DFT results

MACE-MPA-0 (machine-learned potential) predicts that SnGeO<sub>3</sub> (space group #15) has a bulk modulus K of 53 GPa.